First-principles data

Calculations on Hg<sub>4</sub>BiSe<sub>2</sub>Cl<sub>5</sub> in P2<sub>1</sub>/c, #14 with r2SCAN+rVV10 shifted to the HSE06 gap yield a refractive index for 589 nm light polarised parallel to the b-axis of 2.39, a 589 nm refractive index for polarization 6° off the c-axis of 2.51 and a refractive index at 589 nm nearly normal to the bc plane of 2.66. Calculations on C<sub>12</sub>H<sub>8</sub>Ag<sub>3</sub>N<sub>3</sub>O<sub>7</sub> in P-1, #2 with r2SCAN+rVV10 yield a closest C–H contact distance of 1.08 angstrom, a closest O–N contact distance of 1.25 angstrom, a closest C–O contact distance of 1.26 angstrom, a closest C–N contact distance of 1.34 angstrom, a shortest C–C distance of 1.38 angstrom and a closest Ag–O contact distance of 2.14 angstrom.